Q: What does r²SCAN+U give for monoclinic magnesium metavanadate (space group C2/c)?
A: The modulus of elasticity in shear is 34 GPa and the E-modulus is 85 GPa.

Q: What does DFT-r2SCAN give for Mg3HgTe4 (space group P-43m)?
A: The optical dielectric constant is 6.29.